[LDA] monoclinic ordered Sr0.5Ca0.5Se2 [C2]: ΔH_mix relative to SrSe2 (C2/c) and CaSe2 (C2/c) = 1.456 meV per atom